Simulation summary

PET-MAD-S 1.6 (machine-learned potential) run on 2H-gallium(III) arsenide, uniaxial strain ε = -2.25% along [11-20] finished: total energy per atom referenced to zero strain = 4.013 meV per atom, tension-positive uniaxial stress = -2.542 GPa
EAM (force field) run on Co3NiCu2 (Cm), uniaxial strain ε = -1% along [010] finished: cell volume per atom = 11.3 Å^3/atom
GW (G0W0 from PBE) run on wurtzite gallium(III) nitride finished: calculated E_gap = 2.82 eV [experiment: band gap = 3.42 eV (wurtzite, 300 K)]
PBEsol run on CdZnW2O8 (P2), uniaxial strain ε = +2% along [010] finished: cell volume per atom = 11.9 Å^3/atom
PBE run on NiCu4Al5 (C2/m) finished: average of the 10 shortest interatomic distances from the Ni site = 2.517 Å
LDA run on VSnSe4 (P3m1), biaxially strained by -3% in the (0001) plane finished: total magnetic moment per atom = 0.16 μ_B/atom
PBEsol run on GaAlN2 (Pmc21), on the lattice of InAlN2 finished: lowest q = 0 optical phonon frequency ν_opt (minus sign if imaginary) = 141.3 cm^-1
HSE06@PBE run on ordered Hf0.5Zr0.5O2 (Cmmm) finished: calculated E_gap = 5.71 eV
PET-OMat-S (machine-learned potential) run on CdGeSb4P2 (P-6m2), external pressure of 3 GPa finished: cell volume per atom = 23.2 Å^3/atom
PBE run on ordered In0.5Al0.5N (P3m1) (remark: without LO-TO splitting) finished: highest-frequency Γ mode without LO–TO splitting = 691 cm^-1
PBEsol run on Ag2CdSnS4 (I-42m) finished: heat of formation = -0.35 eV per atom [experiment: Ag2CdSnS4 (phase not stated): formation enthalpy = -383.3 kJ/mol, or -0.4966 eV/atom (298 K)]
PBEsol run on Sn6MgZnO8, two-dimensional crystal finished: electron effective mass = 0.54 mₑ
LDA run on W2MoS5Se, two-dimensional crystal finished: calculated minimum vertical band gap = 1.758 eV
PBE+D3(BJ) run on NbMo2ReS8 (P-6m2) finished: cell volume per atom = 17.6 Å^3/atom
MACE-MPA-0+D3(BJ) (machine-learned potential) run on Ba2YTaO6 (P4/mmm) finished: cell volume per atom = 15.4 Å^3/atom
PBE run on HgBi2O6 (P4_2/mnm) finished: mass density = 8.835 g/cm^3, mean nearest-neighbor separation = 2.177 Å, a-axis lattice constant = 5.051 Å, lattice parameter c = 10.53 Å, average of the 6 shortest interatomic distances from the Hg site = 2.296 Å
PBE+D3(BJ) run on Al3As2Sb (I-4m2) finished: lowest q = 0 optical phonon frequency ν_opt (minus sign if imaginary) = 67.86 cm^-1
PBE run on In2GaAlN4 (Cm), uniaxial strain ε = +0.75% along [100] finished: cell volume per atom = 13.5 Å^3/atom
PBEsol run on Ag3Al5 (Amm2), uniaxial strain ε = +2.25% along [001] finished: a-axis lattice constant = 2.871 Å, unit cell dimension b = 7.925 Å, lattice parameter c = 11.49 Å, mass density = 5.822 g/cm^3, mean nearest-neighbor separation = 2.785 Å, minimum first-shell distance around Al = 2.770 Å
PBEsol run on CdB2ZrO6 (R-3) finished: electron effective mass = 0.60 mₑ
PET-OMat-S (machine-learned potential) run on CSiO4 (I4_1md), uniaxial strain ε = -2.4% along [110] finished: total energy per atom referenced to zero strain = 1.906 meV per atom, tension-positive uniaxial stress = -2.502 GPa
PET-OMat-S+D3(BJ) (machine-learned potential) run on Hg2SSe (P-4m2) finished: elastic modulus C44 = 22.94 GPa, Poisson's ratio (Voigt–Reuss–Hill average) = 0.363, polycrystalline longitudinal sound velocity = 3.078 km/s, shear sound speed (polycrystalline) = 1.428 km/s, Debye temperature from elastic wave velocities = 158.3 K
PBEsol run on ordered Pd2Ge0.5Si0.5 (P-6m2) finished: density of electronic states g(E) within roughly 0.2 eV on either side of the Fermi level = 0.493 states/eV per atom
GFN1-xTB (tight binding) run on ordered InP0.4As0.6 (Imm2), biaxially strained by +1% in the (010) plane finished: total energy per atom referenced to zero strain = 1.481 meV per atom, mean in-plane stress (negative in compression) = 0.857 GPa
PBE run on Cd2SeTe (R-3m) finished: cell volume per atom = 26.2 Å^3/atom
LDA (VWN) run on Pd3AgCoIn (P3m1) finished: total magnetic moment per atom = 0.32 μ_B/atom
PBEsol run on TaNb3As2P2 (Cm), biaxially strained by -1% in the (001) plane finished: cell volume per atom = 16.1 Å^3/atom
PET-OMAD-S (machine-learned potential) run on MoCoNiSi3 (R3m), +1.6% biaxial strain in the (0001) plane finished: total energy per atom referenced to zero strain = 5.440 meV per atom, mean in-plane stress (negative in compression) = 3.905 GPa
revPBE+D3(BJ) run on In2GaAlSe6, two-dimensional crystal, ε_biax = +6% in plane finished: ionization energy = 5.84 eV
PBE run on ordered Ge1.5Si1.5N4 (Pm), under biaxial strain of +3% in the (100) plane, other dimensions fixed finished: mean nearest-neighbor separation = 1.810 Å, minimum first-shell distance around Ge = 1.867 Å, first-shell Ge bond distance (max.) = 1.915 Å
PBE run on Lu3InS4 (Pm-3m) finished: heat of formation = -1.43 eV per atom
PBEsol run on Sb2TiAlO6 (Pmm2) finished: total magnetic moment per atom = 0.07 μ_B/atom